Simulation summary

Ti on the Sc sublattice at the Σ3 (112)[1-10] symmetric tilt GB of Cu3Au-structured Al3Sc, solute at the Sc site with the most free volume, 1 atom per 1.64 nm² by r2SCAN meta-GGA (remark: not checked against measurements) → segregation energy from substitutional solution in the Al3Sc bulk (negative when the solute is bound) 0.10 eV